According to PBE+U, TiSiO₄ (space group F-43m) (I-4 symmetry prior to optimization) has a total-energy difference E − E_F-43m of 0.00 meV/atom.